Computed values

compound	symmetry	system	method	N(E) within ~0.4 eV of E_F [states/eV per atom]
Ta2Ru	No. 164	-	HSE	0.278
HfZr2Ti2N5	No. 71	neutral Ti antisite on the Zr site (TiZr), 50 atoms per supercell	r²SCAN+rVV10	0.405
Zr2Ir2NiCuAl2	No. 115	neutral Ir antisite on the Al site (IrAl), 32 atoms per supercell	N12	0.602
BaMg6Ga4	No. 187	neutral missing Ga atom (VGa) (9-fold site), 33 atoms per supercell	GGA-PBEsol	0.370